First-principles data

r²SCAN+rVV10 run on amorphous HfO2 with 6.7 OH per nm², band of the bend of OH bonded to two Hf (mixed with the antisymmetric Hf-O stretch of O bonded to two Hf; the 4th highest in wavenumber of 5 such; one mode per cell) at the reacting site before the step O-HfCl3* + H2O → O-HfCl2(OH)* + HCl (earlier: HfCl4 binds at O-H and loses Cl as HCl), 1.2 nm² cell (remark: not checked against measurements; one small patch, and a learned potential made the glass) finished: IIR per cell (E ⊥ surface) = 73 km/mol